DFT results

At the GGA-PBEsol level, the Cᵢ⁰ defect in fcc Co (27 atoms/cell) (remark: doubtful) shows a cell spin magnetic moment of 39.79 Bohr magnetons.
According to PBE+D3(BJ), the B(C) defect in otavite (CdCO₃) (with 12.5% boron) (remark: doubtful) has a cell spin magnetic moment of 1 Bohr magnetons.